Calculated properties

crystal & case & functional & remark & result \\
\hline
sphalerite TeZn & N in an interstitial position (N$_\text{i}$) & r²SCAN+rVV10 & this charge state isn't settled & shortest N–Te bond length, q = +1 1.96 angstrom \\
third intermediate in the aqueous cleavage of the Ge-O bond of Ge(OH)3-OH by HF with H3O⁺ & 3 further explicit waters, etchant at 1 mol/L, its parts already together, associative path; at this point: adduct & B3LYP-D4/C-PCM & - & distance between the central Ge and the leaving O 1.990 angstrom; Ge–F bond distance (new bond) 1.841 angstrom; angle between the newly bound group and the leaving group at the reaction center 179 degrees \\
dried a-SiO$_2$ with strained, exposed Si atoms and 1.4 free OH groups per nm² & F atom (in F2Hf; bonded to Hf; one of 2 alike) of reacted HfF4 (split into F2Hf (on O) and 2 × F (on Si)), surface concentration Γ = 0.69 nm⁻² & r²SCAN ΔSCF on r²SCAN+rVV10 geometries & not checked against measurements; one small patch, and a learned potential made the glass; the surface is metastable, as it has a lower form; other products may be lower & E$_B$(F 1s) − E$_B$(F 1s, F bonded to Hf in HfF$_4$ gas) -1.68 eV; initial-state contribution to the F 1s core-level shift relative to F bonded to Hf in gas-phase HfF$_4$ -0.78 eV; F 1s core-level shift minus its initial-state part, relative to F bonded to Hf in gas-phase HfF$_4$ -0.90 eV \\
gaseous Mo(allyl)(CO)2 & name: (allyl)dicarbonylmolybdenum & PBE0-D3(BJ)//ωB97X-D3(BJ) & not checked against measurements & VDE of the anion 2.09 eV \\
diamond (C) & Cu substitutional (Cu$_\text{C}$), charge -1, spin 1, about C2v symmetry, nucleus: C with 4 C at 1.53 to 1.55 Å, 3.97 Å from the atom with the most spin, mean of 4 alike & r²SCAN on HSE06 geometries & in a test radical the isotropic part was over 25% off the all-electron value & isotropic ¹³C hyperfine coupling constant 13.8 MHz; dipolar part of the ¹³C hyperfine interaction, (A∥ − A$_{iso}$)/2 1.86 MHz \\
a shorted capacitor of polar (Pca21) Hf0.5Zr0.5O2 (001) between Ti-ended TiN(111) electrodes & 6 cation planes thick, ordered alloy, rock-salt TiN strained to fit the film, abrupt single-domain model, polarization counted from cubic fluorite & spin-polarized r²SCAN+rVV10 on geometries relaxed without spin & the same calculation in HSE06 missed its lab check; the film is so thin that its interfaces distort its middle; the film became distorted at an interface & Φ$_n$ (P pointing away from the interface) 0.76 eV; electron Schottky barrier height with polarization pointing toward the interface 0.45 eV; hole barrier height for polarization directed away from the interface 3.76 eV; p-type SBH (polarization into the interface) 4.07 eV \\
(-111) surface of hydroxylated monoclinic HfO$_2$, 2.3 bridging and 2.3 terminal OH/nm² & etch step *Hf + *OH + HBr(g) → *Hf-Br + H2O(g) (HBr turning OH into H2O), 1.31 nm² surface cell & r²SCAN+rVV10 & not checked against measurements & adsorption energy before reaction (negative if bound) -0.62 eV; energy change of reaction, separated reactants to products after desorption -0.50 eV; energy of reaction from the isolated reactants to the adsorbed products, without desorption -1.74 eV; desorption energy (E$_{des}$) of the gas-phase product 1.25 eV \\
amorphous Al2O3 with 7.2 OH per nm² & reaction O-H* + PH2(tBu) → O-PH2* + isobutane (PH2(tBu) = (tert-butyl)phosphine), 1.11 nm² cell & rev-vdW-DF2//r²SCAN+rVV10 & not checked against measurements; one patch of a glass that a learned potential made; other bonds change too; the slab has a lower form & ΔE, separated reactants → adsorbed products -0.87 eV; ΔE$_r$ for non-interacting reactants going to non-interacting products -0.50 eV; product desorption energy 0.36 eV \\
amorphous-phase In$_2$O$_3$ & O atom (bonded to 4 In; 1.93 Å from the defect) at interstitial H (charge +1; as a hydroxyl; nearest metals In at 2.5 Å, In at 2.5 Å, In at 2.6 Å, In at 2.7 Å and In at 2.8 Å) & r²SCAN & such values missed their lab check; a learned potential made the glass & oxygen-17 quadrupolar coupling C_Q 1.65 MHz; asymmetry parameter η of the electric field gradient tensor 0.44 \\
low-density amorphous InGaZnO$_4$ (4.75 g/cm³) with an O vacancy & E$_F$ at CBM, ½O$_2$ as reference state, 168-atom structure no. 1 & r²SCAN & a learned potential made the glass; not checked against measurements & E$_f$ at the most stable site (q = +2) 2.58 eV; E$_f$ at the most stable site (q = 0) 2.53 eV \\
the gas-phase dissociative electron attachment e⁻ + CHClBrI → CHClI⁻ + Br & - & ωB97M-V//ωB97X-D3(BJ) & not checked against measurements & thermochemical threshold E$_{th}$(0 K) 0.79 eV \\
gaseous Al(allyl)2 & name: bis(allyl)aluminium & CCSD(T)//ωB97X-D3(BJ) & not checked against measurements & vertical ionization energy 6.70 eV; adiabatic ionization potential 5.86 eV; vertical EA 0.96 eV; adiabatic electron affinity EA_ad 1.35 eV; VDE of the anion 1.61 eV \\
polar orthorhombic (Pca21) Hf$_{0.5}$Zr$_{0.5}$O$_2$ with Ca on 3.12% of the cation sites and compensating vacancies on 1.56% of the O sites & film constrained in plane to the (111) net of the polar phase, biaxially strained by 0%, own lowest-energy orientation, alloy modeled by one Zr$_{16}$Hf$_{15}$CaO$_{63}$ SQS & HSE06 on r²SCAN+rVV10 geometries & not checked against measurements & HOMO offset relative to the polar Pca2_1 film, with levels aligned at the anions 0.00 eV; conduction band minimum relative to that of the polar Pca21 film (aligned at the anions) 0.00 eV \\
interstitial C near the SiO$_2$/4H-SiC interfaces on both polar faces & C-face (000-1) 4H-SiC/a-SiO$_2$ interface 2, 0.9 Å into the SiO$_2$, 2 O + 1 Si bonds when charged +1, 2 O + 2 Si bonds when charged -2 & HISS & one site in one model; one charge is only metastable; includes a wider rearrangement of the stack; the defect moves or rebonds away from this site; not converged with the cell's size; its depth differs with its charge; the same calculation in HSE06 missed its lab check & Fermi level above the 4H-SiC VBM at which charge states -1 and -2 have equal formation energy 4.45 eV \\
β-Ga$_2$O$_3$ & interstitial Ni diffusion, path: the lowest for long-range travel along one line, charge +2 & GGA-PBEsol & a rival form or path lies close; the supercell may bias an open shell's anisotropy; not checked against measurements & lowest eigenvalue of the saddle-point elastic dipole tensor relative to the orientation-averaged ground state (positive for lattice expansion) -12.8 eV; intermediate principal value of the saddle-point elastic dipole tensor relative to the orientation-averaged ground state (positive = expansive) -5.9 eV; maximum eigenvalue of the elastic dipole difference P$_{saddle}$ − ⟨P$_{gs}$⟩, with ⟨ ⟩ the average over orientations (positive = expansive) 4.0 eV \\
F⁻ production by DEA to gas-phase SiF$_2$Cl$_2$ with SiFCl$_2$ as the neutral fragment & - & CCSD(T)//ωB97X-D3(BJ) & not checked against measurements & thermochemical threshold E$_{th}$(0 K) 3.49 eV \\
polar orthorhombic (Pca21) ZrO$_2$ with Al on 6.25% of the cation sites and compensating vacancies on 1.56% of the O sites & (001) film, ε$_{xx}$ = ε$_{yy}$ = -3%, single SQS cell (Zr$_{30}$Al$_2$O$_{63}$) & HSE06 on r²SCAN+rVV10 geometries & not checked against measurements & computed bandgap energy (counting any defect levels) 5.20 eV \\
gas-phase reaction SiMe(OH)3 → SiMe(OH)2 + OH & - & r²SCAN-D4//PBE0-D3(BJ) & not checked against measurements & bond dissociation energy at 298 K (as an enthalpy) 542.7 kJ/mol \\
neutral Be atom interacting with a neutral Br atom in vacuum & energy: CM frame, scattering: classical, potential: repulsive part, state: lowest found & scalar-relativistic PBE0 & not checked against measurements & σ$_{MT}$(E = 100 eV) 2.19 Å²; σ$_{MT}$(E = 300 eV) 1.11 Å²; σ$_{MT}$(E = 1000 eV) 0.475 Å²; σ$_{MT}$(E = 3000 eV) 0.181 Å² \\
hydrogen interstitial defect in a-In-Zn-O, In/Zn = 1/2 & charge state -1, hydroxyl group, O–Zn bonds 1.93 and 2.36 Å, O–In bond 2.27 Å, nearest H···O contact 1.68 Å & r²SCAN & a learned potential made the glass; this method's wavenumbers just missed their lab check & O-H stretching frequency in the harmonic approximation 3245 cm-1; O–H bond distance 0.986 angstrom; H Bader charge 0.59 e \\
gaseous MoCp(NO) & name: (cyclopentadienyl)(nitrosyl)molybdenum & ωB97M-V//ωB97X-D3(BJ) & a ground state's spin is unsure; spin-contaminated & singlet energy relative to the triplet (without ZPE) 0.12 eV; electronic energy of the quintet relative to the triplet 0.33 eV \\
rock-salt ScSe & after r2SCAN structural relaxation & LAK & the lattice has imaginary phonons at 295 K in one or more functionals & areal ballistic conductance for transport normal to the (001) plane 0.713 ×10¹⁵ S/m²; areal ballistic conductance for transport normal to the (110) plane 0.791 ×10¹⁵ S/m²; areal ballistic conductance for transport normal to the (111) plane 0.828 ×10¹⁵ S/m² \\
the gas-phase reaction AlH2(dmap) → AlH(CH3N(CH2)CH2CH(CH3)O) + H2 & dmap: 1-dimethylamino-2-propoxide & transition-state theory on PBE0-D3(BJ) with Lindemann falloff & the same calculation in ωB97M-V missed its lab check on main-group rates & log10(k/s⁻¹) at 300 °C and 100 Pa N$_2$ -6.6 \\
Ga-Zn-O in the amorphous phase (Ga:Zn at. ratio 2:1) & O atom (bonded to 3 Ga; 2.64 Å from the defect) at an O vacancy (charge 0; the missing O was bonded to 3 Ga; nearest metals Ga at 1.4 Å, Ga at 1.6 Å, Ga at 2.3 Å, Ga at 3.4 Å and Zn at 3.4 Å) & HSE06 on r²SCAN geometries & such values missed their lab check; a learned potential made the glass & oxygen-17 quadrupolar coupling C_Q 5.26 MHz \\